Calculated properties

Fr4Sn2S5 in Cmc21 by DFT (r2SCAN) → formation energy -1.06 eV/atom